{"formula": "ordered Cu2PbSe0.5S0.5Te2", "sg": "Cm", "xc": "DFT (PBEsol)", "V/N [Å³ per atom]": 26.6}